{"formula": "AuMn3La2Si4", "sg": "P-4m2", "xc": "GGA-PBE", "magnetic moment per atom [μ_B/atom]": 0.64}
{"formula": "Cu3Al3InSc2O12", "sg": "Cm", "xc": "LAK", "magnetic moment per atom [μ_B/atom]": 0.14}
{"formula": "InNiBaF7", "sg": "C2/c", "xc": "r²SCAN", "magnetic moment per atom [μ_B/atom]": 0.20}
{"formula": "CoMnOS", "sg": "Cm", "case": "uniaxially strained by -1% along [010]", "xc": "PBE+D2", "magnetic moment per atom [μ_B/atom]": 0.00}
{"formula": "GeMnO3", "sg": "R-3", "case": "on the lattice of GeTiO3", "xc": "LDA+U", "magnetic moment per atom [μ_B/atom]": 0.60}
{"formula": "NaCoF4", "sg": "Cmmm", "xc": "SCAN", "magnetic moment per atom [μ_B/atom]": 0.67}
{"formula": "B2 CoFe", "sg": "Pm-3m", "xc": "AM05", "magnetic moment per atom [μ_B/atom]": 2.25, "measured": "saturation moment per atom = 2.5 μB (0 K)"}
{"formula": "Co2N3", "sg": "P-3m1", "xc": "r²SCAN", "magnetic moment per atom [μ_B/atom]": 0.62}